{"compound": "amorphous InGaZnO4 with a low mass density of 5.53 g cm⁻³", "system": "Ga atom (bonded to 5 O; 3.62 Å from the defect) at an O vacancy (charge +2; the missing O was bonded to 1 In and 2 Ga; nearest metals In at 2.3 Å, Ga at 2.5 Å, Zn at 2.9 Å, Ga at 3.1 Å and Ga at 3.5 Å)", "method": "r²SCAN", "remark": "such values missed their lab check; a learned potential made the glass", "⁷¹Ga NMR quadrupolar coupling parameter C_Q [MHz]": -18.2, "EFG tensor asymmetry": 0.85}
{"compound": "Ga2O3 (amorphous)", "system": "Ga atom (bonded to 4 O; 3.52 Å from the defect) at an O vacancy holding one H (charge -1; as H on metal; the missing O was bonded to 3 Ga; nearest metals Ga at 1.3 Å, Ga at 1.6 Å, Ga at 2.6 Å, Ga at 3.5 Å and Ga at 3.5 Å)", "method": "HSE06 on r²SCAN geometries", "remark": "such values missed their lab check; a learned potential made the glass; metals trap two of the electrons, and in HSE06 such forms are almost never as stable as charge +1", "⁷¹Ga NMR quadrupolar coupling parameter C_Q [MHz]": -22.2}
{"compound": "amorphous indium gallium zinc oxide with an atomic ratio of In:Ga:Zn = 1:2:1", "system": "Ga atom (bonded to 4 O; 3.91 Å from the defect) at an O vacancy holding one H (charge -1; as H on metal; the missing O was bonded to 1 In and 2 Ga; nearest metals In at 1.6 Å, Ga at 1.7 Å, Ga at 2.0 Å, Zn at 3.4 Å and In at 3.8 Å)", "method": "r²SCAN", "remark": "such values missed their lab check; a learned potential made the glass; metals trap two of the electrons, and in HSE06 such forms are almost never as stable as charge +1", "⁷¹Ga NMR quadrupolar coupling parameter C_Q [MHz]": 16.4, "EFG tensor asymmetry": 0.38}
{"compound": "amorphous In-Ga-Zn oxide (In:Ga:Zn = 4:2:3)", "system": "Ga atom (bonded to 4 O at 1.81 to 1.90 Å), defect-free, quenched sample 6", "method": "HSE06 on r²SCAN geometries", "remark": "such values missed their lab check; a learned potential made the glass; the sign means little, as η is near 1", "⁷¹Ga NMR quadrupolar coupling parameter C_Q [MHz]": -20.0}
{"compound": "indium gallium oxide (amorphous, 1 In per 2 Ga)", "system": "Ga atom (bonded to 5 O at 1.87 to 1.99 Å), quenched, defect-free, sample ID 2", "method": "LAK on r²SCAN geometries", "remark": "such values missed their lab check; a learned potential made the glass", "⁷¹Ga NMR quadrupolar coupling parameter C_Q [MHz]": -6.1}
{"compound": "amorphous indium gallium zinc oxide with an atomic ratio of In:Ga:Zn = 1:1:2", "system": "Ga atom (bonded to 4 O; 3.36 Å from the defect) at interstitial H (charge -1; as a hydroxyl; nearest metals Ga at 2.4 Å, In at 2.6 Å, Zn at 2.9 Å, Ga at 3.1 Å and Ga at 3.3 Å)", "method": "LAK on r²SCAN geometries", "remark": "such values missed their lab check; a learned potential made the glass; metals trap two of the electrons, and in HSE06 such forms are almost never as stable as charge +1; includes a lasting rearrangement of the glass; the sign means little, as η is near 1", "⁷¹Ga NMR quadrupolar coupling parameter C_Q [MHz]": -7.8}
{"compound": "amorphous indium gallium zinc oxide with an atomic ratio of In:Ga:Zn = 2:1:2", "system": "Ga atom (bonded to 5 O; 3.71 Å from the defect) at interstitial H (charge -1; as H on metal; nearest metals Ga at 1.7 Å, Ga at 1.8 Å, In at 2.7 Å, Zn at 3.0 Å and Ga at 3.3 Å)", "method": "HSE06 on r²SCAN geometries", "remark": "such values missed their lab check; a learned potential made the glass; usually not the lowest form at this charge", "⁷¹Ga NMR quadrupolar coupling parameter C_Q [MHz]": -17.6}
{"compound": "amorphous In-Ga oxide (In:Ga = 3:1)", "system": "Ga atom (bonded to 5 O; 3.52 Å from the defect) at an O vacancy holding one H (charge +1; as H on metal; the missing O was bonded to 3 In and 1 Ga; nearest metals In at 2.0 Å, In at 2.2 Å, In at 2.3 Å, Ga at 2.9 Å and In at 3.7 Å)", "method": "HSE06 on r²SCAN geometries", "remark": "such values missed their lab check; a learned potential made the glass", "⁷¹Ga NMR quadrupolar coupling parameter C_Q [MHz]": 16.9}
{"compound": "gallium zinc oxide (amorphous, 5 Ga per 1 Zn)", "system": "Ga atom (bonded to 4 O at 1.82 to 1.86 Å) (the lower in coupling of 2 such), quenched, defect-free, sample ID 2", "method": "r²SCAN", "remark": "such values missed their lab check; a learned potential made the glass; the sign means little, as η is near 1", "⁷¹Ga NMR quadrupolar coupling parameter C_Q [MHz]": -13.8, "EFG tensor asymmetry": 0.91}
{"compound": "amorphous indium gallium zinc oxide with an atomic ratio of In:Ga:Zn = 1:3:2", "system": "Ga atom (bonded to 4 O at 1.80 to 1.89 Å), quenched, defect-free, sample ID 3", "method": "r²SCAN", "remark": "such values missed their lab check; a learned potential made the glass", "⁷¹Ga NMR quadrupolar coupling parameter C_Q [MHz]": 22.1, "EFG tensor asymmetry": 0.49}